Simulation summary

Q: What does DFT-PBE give for Ba₂Ni₅Ge₄ in #12?
A: The magnetic moment is 0.00 μB/atom.